OH-terminated amorphous InGaZnO₄ (6.9 OH nm⁻²), band of the bend of OH bonded to Ga and W (the highest in wavenumber of 3 such; 2 modes per cell) at the reacting site after the step O-WF5* + H2O → O-WF4(OH)* + HF (earlier: WF6 binds at O-H and loses F as HF), cell area 1.2 nm² by rev-vdW-DF2 (remark: not checked against measurements; one small patch, and a learned potential made the glass; the product may have lower forms) => infrared band strength per cell for out-of-plane polarisation 21 km/mol
non-crystalline In-Ga oxide of metal composition In:Ga = 1:5, O atom (bonded to 3 Ga; 3.26 Å from the defect) at an O vacancy (charge +2; the missing O was bonded to 3 Ga; nearest metals Ga at 1.8 Å, Ga at 2.0 Å, Ga at 2.3 Å, Ga at 2.5 Å and Ga at 3.2 Å) by LAK on r2SCAN geometries (remark: such values missed their lab check; a learned potential made the glass; includes a lasting rearrangement of the glass) => C_Q (e²qQ/h) of ¹⁷O 6.05 MHz
Si2CN4 in Aea2, interstitial Mn by HSE06 (remark: a lower state may be missing; less sure for a partly filled d or f shell; the host's gap may be too narrow; this method missed its lab check) => ε(2+/1+) − Ev 2.64 eV, Ec − ε(2+/1+) 3.14 eV, ε(1+/0) − Ev 3.44 eV, Ec − ε(1+/0) 2.34 eV, ε(0/1−) − Ev 3.75 eV, Ec − ε(0/1−) 2.03 eV
C-type Y₂O₃, Fe(Y), most stable geometry for each charge state by HSE06 (remark: the supercell may bias an open shell's anisotropy; not checked against measurements) => lowest (most negative or least positive) strain derivative of the formation energy among defect orientations, (001) biaxial tension, charge state -1, Fermi level at the valence band maximum 37 meV/%, maximum dE_f/dε over defect orientations for biaxial tensile strain in the (001) plane, q = -1, EF at the VBM 49 meV/%, rate of change of the formation energy with uniaxial-stress tensile strain along [110], q = -1, Fermi energy at the valence band edge, lowest value over orientations 3 meV/%, maximum strain derivative of the defect formation energy over orientations, uniaxial tension along [110], charge state -1, Fermi level at the VBM 30 meV/%
decomposition of adsorbed SiH₃CH₃ to adsorbed SiH₂CH₃ and adsorbed H on silicon-terminated CoSi₂(111) with 16.1 preadsorbed silicon atoms per square nanometer, surface cell area 1.12 nm² by RPBE//rev-vdW-DF2 => reverse reaction barrier with respect to separately adsorbed products 1.53 eV, Ea,app (from the gas-phase reactant) 0.90 eV
decomposition of surface-bound CH₃OH to surface-bound CH₂OH and H on Ru(0001) with 2.9 coadsorbed CH₂CHCH₂ per nm², surface cell area 1.02 nm² by r2SCAN+rVV10//rev-vdW-DF2 (remark: the same calculation in rev-vdW-DF2 missed its lab check on clean surfaces' barriers; any barrier to entering the layer is left out) => Ea,app (from the gas-phase reactant) 0.09 eV
a single Os adatom on Cu(111) by transition-state theory on RPBE with r2SCAN+rVV10's prefactor (remark: the same calculation in r2SCAN+rVV10 missed its lab check on barriers; only a scale, as the barrier is under 3 kT) => single-path hopping rate in the most favorable direction at 25 °C 3.4e+11 s⁻¹, single-path hopping rate in the most favorable direction at 100 °C 4.5e+11 s⁻¹, single-path hopping rate in the most favorable direction at 250 °C 6.3e+11 s⁻¹, single-path hopping rate in the most favorable direction at 400 °C 7.6e+11 s⁻¹
CuAu-type In₀.₅Ga₀.₅As, Pd(Ga), M_tot = 1 μ_B at q = 0, M_tot = 0 μ_B at q = -1 by DD-r2SCAN (remark: from an extrapolated curve; such barriers missed their lab check, and real ones can be far lower) => classical barrier to hole trapping by the defect in charge state -1, from configuration-coordinate curves 0.20 eV
B4 ZnO, V(O)–Ag(Zn) complex, M_tot = 1 μ_B at q = +2, M_tot = 0 μ_B at q = +1 by HSE06 (remark: from an extrapolated curve; such values missed their lab check) => Franck–Condon relaxation energy in charge state +2 after a vertical transition from charge state +1 0.81 eV
heavily titanium-doped GaN (P63mc, 2.78% of the gallium replaced, 1.2×10²¹ dopant atoms/cm³), periodic neutral dopants, r2SCAN lattice of the undoped material, dopant site symmetry m, SOC not included by r2SCAN (remark: not checked against measurements; another form is close in energy, and other methods may prefer it; dopant states pin the Fermi level, so the carrier count is an estimate) => penetration of the Fermi level into the rigid conduction band of the undoped host filled with as many electrons 0.536 eV, g(EF) of the undoped host in the rigid-band model at equal electron concentration 6.7e+20 per eV per cm³
free-standing ZrO₂ slab (parent phase: polar orthorhombic Pca21, orientation: (001), cation layers: 6), P ∥ c, 1×2 lateral cell, 2 OH⁻ on the positive end and 2 H⁺ on the negative end, 1 Zr replaced by Nb and 1 O replaced by N per 53 Å² cell, dopants in cation layer 1 counted from the positive face by LDA on r2SCAN+rVV10 geometries (remark: not checked against measurements; includes a lasting rearrangement of the host; sensitive to the arrangement of H) => vacuum-level step change ΔΔE_vac (doped minus undoped, positive minus negative side of the polarisation) -0.19 eV
α-cristobalite SiO₂(101) with 4.9 single Si-OH groups per nm², reaction O-VCl3* + H2O → O-VCl2(OH)* + HCl (co-reactant's ligand exchange; following O-H* + VCl4 → O-VCl3* + HCl; the grafted V is bonded to one O and one OH of the surface), 1.63 nm² surface cell by transition-state theory on rev-vdW-DF2//r2SCAN+rVV10 (remark: r2SCAN+rVV10 missed its lab check on barriers; the products lie above the transition state) => decadic logarithm of the rate per available site in 1/s, from the gas phase over the barrier, at 1 Torr and 300 °C 4.6, decadic logarithm of the rate per available site in 1/s, from the gas phase over the barrier, at 1 Torr and 400 °C 4.2, log10 k (s⁻¹) for barrier crossing from the adsorbed state, 100 °C 5.1, log10 k (s⁻¹) for barrier crossing from the adsorbed state, 200 °C 6.6, log10 k (s⁻¹) for barrier crossing from the adsorbed state, 300 °C 7.6, log10 k (s⁻¹) for barrier crossing from the adsorbed state, 400 °C 8.3
clean MgO(100) surface, ordered monolayer of the phosphonic acid C6H7O3P (R-PO(OH)2 → RPO3H* + H*, R = phenyl, H* on a surface anion), 3.25 molecules per square nanometre, with 2 in the computational cell by rev-vdW-DF2 => mean molecule–substrate bond count 2 per molecule, average distance from the adsorbate's O to the surface Mg atoms it is bonded to 2.05 Å
the reaction Hf(CH3)2Cp2* + H* → Hf(CH3)Cp2* + CH4* on Si-terminated HfSi(210) (axes b < c < a) by r2SCAN+rVV10//rev-vdW-DF2 (remark: the same calculation in rev-vdW-DF2 missed its lab check; the saddle is only one stage's, and another may be higher; DFT didn't follow the whole path) => transition-state energy relative to the separately adsorbed reactants 1.59 eV
clean Ta(110), ordered monolayer of the carboxylic acid C12H24O2 (R-COOH → RCOO* + ½ H2, R = undecyl), 3.72 molecules per square nanometre, with 2 in the computational cell by rev-vdW-DF2 (remark: this kind of calculation missed its lab check; such tilts were far too large; a carboxylate has bent over, and binds through its carbon too) => average angle between the molecular tails and the surface normal 50 degrees
sapphire (Al₂O₃), Be(Al), charge 0, spin 1/2, about C1 symmetry, nucleus: O with 3 Al at 1.79 to 1.86 Å, 2.7 Å from the atom with the most spin by HSE06 => smallest-magnitude principal value of the ¹⁷O hyperfine tensor 0.74 MHz, ¹⁷O principal hyperfine coupling constant (middle by magnitude) 0.81 MHz, principal component of A(¹⁷O) with the largest absolute value -13.0 MHz, core-polarisation term of the isotropic ¹⁷O HFCC 3.52 MHz
hydroxylated (1̄11) face of monoclinic-phase HfO₂ with singly coordinated OH at 2.3 nm⁻² and bridging OH at 2.3 nm⁻², band of the torsion of OH bonded to Hf (mixed with the Hf-O stretch of OH bonded to Hf; 3 modes per cell), cell area 1.3 nm² by PBEsol (remark: such values missed their lab check in r2SCAN+rVV10) => intensity-weighted mean harmonic frequency 544 1/cm
orthorhombic Ni₂Si in Pnma, isolated 0.74 nm thick (010) slab, 4 atomic layers thick, [100] transport at 300 K, states projected onto atom-centered spheres by r2SCAN => ballistic conductance projected onto layer 1 from the top (Ni + Si), normalized to the total 27.4 %, ballistic conductance projected onto layer 2 from the top (Ni + Si), normalized to the total 22.6 %
wurtzite AlN in P63mc, O on N's site next to O on N's site, charge +1, spin 1/2, about Cs symmetry, nucleus: Al with 3 N at 1.85 to 1.88 Å and 1 O at 1.87 Å, 3.21 Å from the atom with the most spin, mean of 2 alike by PBEsol on HSE06 geometries (remark: this charge is never the stable one) => ²⁷Al quadrupolar coupling constant 10.2 MHz, net unpaired spin inside the atomic Voronoi polyhedron 0.012 electrons
5-layer stack of H-MoTe2 in AbA BcB AbA CaC AbA stacking, anion positions in capital letters, lowest atomic plane first by r2SCAN+rVV10 (remark: not checked against measurements) => site-averaged electrostatic potential difference φ_5 − φ_4 (layers indexed bottom to top) -55.0 mV, interlayer electron transfer from layer 4 up to layer 5 1.64 ×10¹² cm⁻²
c-In₂O₃, Tc(In), charge +1, spin 3/2, on the In site with 6 O at a mean 2.18 Å, about S6 symmetry, nucleus: In with 6 O at 2.12 to 2.22 Å, 3.84 Å from the atom with the most spin, mean of 6 alike by HSE06 (remark: the isotropic part lacks core polarization) => smallest-magnitude principal value of the ¹¹⁵In hyperfine tensor 14.0 MHz, principal ¹¹⁵In hyperfine coupling constant of intermediate magnitude 14.1 MHz, principal ¹¹⁵In hyperfine coupling constant of largest magnitude 16.2 MHz
H₂O₂-induced oxidation in water of the Ga–As linkage in a Ga(OH)₂(H₂O)–AsH₂ cluster representing GaAs, +1 explicit H2O, [etchant] = 1 M, multi-step oxidation mechanism by r2SCAN-D4/SMD//B3LYP-D4 (remark: this method missed its lab check; includes the metal's uptake of water; the metal may hold too few waters) => Gibbs energy of the first transition state relative to the separated reactants (Ga-O forms and Ga-O breaks, 25 °C) 30.0 kJ/mol, G_rel of the 1st intermediate (intact bond, new metal-bound group other than H2O, T = 25 °C, referenced to separated reactants) 13.7 kJ mol⁻¹, Gibbs energy ΔG at 25 °C of transition state 2 (3 hydrogen transfers) referenced to infinitely separated reactants 63.6 kJ mol⁻¹, free energy of intermediate 2, with the bond unbroken and a new non-aqua ligand on the metal centre, relative to the isolated reactants at 25 °C 29.1 kJ mol⁻¹, Gibbs energy of the third transition state relative to the separated reactants (As-O forming, Ga-As breaking, O-O breaking and H transfer, 25 °C) 54.7 kJ mol⁻¹
the gas-phase protolysis RhCl(PF3)2 + H2O2 → Rh(OOH)(PF3)2 + HCl by PBE0-D3(BJ)//ωB97X-D3(BJ) (remark: the same calculation in ωB97M-V missed its lab check on transition metals' reaction enthalpies) => molar reaction enthalpy ΔrH at T = 298 K 29.0 kJ mol⁻¹
amorphous In-Ga-Zn oxide (In:Ga:Zn = 1:3:2), Zn atom (bonded to 5 O at 1.95 to 2.32 Å), defect-free, quenched sample 6 by HSE06 on r2SCAN geometries (remark: such values missed their lab check; a learned potential made the glass) => C_Q(⁶⁷Zn) -23.6 MHz
amorphous In-Ga-Zn oxide (In:Ga:Zn = 4:1:1), O atom (bonded to 2 In, 1 Ga and 1 Zn; 3.95 Å from the defect) at interstitial H (charge +1; as a hydroxyl; nearest metals In at 2.6 Å, In at 2.7 Å, In at 2.7 Å, In at 3.0 Å and In at 3.1 Å) by HSE06 on r2SCAN geometries (remark: such values missed their lab check; a learned potential made the glass) => C_Q (e²qQ/h) of ¹⁷O 4.14 MHz
Langmuir–Hinshelwood step cyclo[C(CH₂CH₃)(O)CHCHCHCH](a) + O(a) → cyclo[C(CH₂CH₃)(O)CHCCHCH](a) + OH(a) over Ir(100) by harmonic transition-state theory on RPBE//rev-vdW-DF2 (remark: the barrier may be too low, as DFT didn't follow the whole path) => lg(kf/s⁻¹) at 200 °C, site-normalised, unit coverages 0.9, lg(kf/s⁻¹) at 300 °C, site-normalised, unit coverages 3.0, lg(kf/s⁻¹) at 400 °C, site-normalised, unit coverages 4.5, log10 of the reverse rate constant in s⁻¹ at 300 °C, per site at unit coverages 5.4
an As dangling bond (backed by one As, one Ga and one In) with added S near the interface of Al2O3 on As-terminated In0.5Ga0.5As(001), 0.9 Å into the In0.5Ga0.5As from interface 1, the upper As-terminated (001) face of In0.5Ga0.5As against Al2O3 by HISS (remark: one site in one model; one charge is only metastable; a lower structure may be missing; the passivant also bonds to other atoms; includes a wider rearrangement of the stack; the same calculation in HSE06 missed its lab check) => defect transition level (+1/0) above EV of In₀.₅Ga₀.₅As -0.07 eV, defect transition level (+1/-1) above EV of In₀.₅Ga₀.₅As -0.11 eV, defect transition level (0/-1) above EV of In₀.₅Ga₀.₅As -0.15 eV
ZnSe (F-43m) with Ga on 6.25% of the Zn sites (1.4×10²¹ cm⁻³), periodic array of neutral dopants, at the undoped r2SCAN lattice, no spin-orbit coupling by TASK on r2SCAN geometries (remark: not checked against measurements; its carriers are neither clearly free nor bound) => mean energy of the minority-spin Ga s level in the conduction band (above the valence band edge) 3.23 eV, bottom of the minority-spin Ga s level in the conduction band (above the valence band edge) 3.06 eV, top of the minority-spin Ga s level in the conduction band (above the valence band edge) 3.31 eV, filling of the minority-spin Ga s level in the conduction band 0.0 %, share on Ga of the minority-spin Ga s level in the conduction band 39 %
Si₂H₆* → SiH₃SiH₂* + H*, Co/Si-terminated CoSi(100), 3.2 Me-amd nm⁻² precoverage, 1.56 nm² cell, Me-amd: N,N'-dimethylacetamidinate by optB88-vdW//rev-vdW-DF2 (remark: the same calculation in rev-vdW-DF2 missed its lab check on clean surfaces' barriers; the layer rearranges into a lower form than its reference; the layer has a lower arrangement that the search missed) => reverse reaction barrier with respect to separately adsorbed products 0.11 eV
SiO₂ on the {0001} faces of 4H-SiC, C atom (bonded to 4 Si at 1.90 to 2.03 Å; 1.2 Å from the defect's centre; 0.5 Å into the 4H-SiC from the interface at the C face (000-1) of 4H-SiC) at an O vacancy (charge 0; 0.7 Å into the amorphous SiO2 from the interface at the C face (000-1) of 4H-SiC) in a stack by r2SCAN ΔSCF on HSE06 geometries (remark: atoms' shifts narrowly missed their lab check; one small model of the interface) => C 1s CLS vs. the mean BE inside defect-free 4H-SiC 0.64 eV
polar orthorhombic (Pca21) ZrO2 with La on 6.25% of the cation sites, Sc on 6.25% of the cation sites and compensating vacancies on 3.12% of the O sites, stress-free, one quasi-random Zr28La2Sc2O62 cell by r2SCAN+rVV10 (remark: not checked against measurements; a more distorted form of the stress-free polar phase is lower) => unit-cell dimension a 5.286 Å, b 5.086 Å, c 5.139 Å
rhombohedral BaTiO3 in R3m, Gd on Ba's site by r2SCAN => Bader charge of the Gd atom in charge state +1 2.23 e